{"formula": "IrYH6", "sg": "R-3m, No. 166", "xc": "r2SCAN shifted to the HSE06 gap", "real part of the refractive index at 589 nm with the electric field perpendicular to c": 2.61, "c-axis refractive index at 589 nm": 2.69}
{"formula": "Hf2CrIn", "sg": "P4/mmm", "xc": "r²SCAN", "N(EF) [per eV per atom]": 0.50}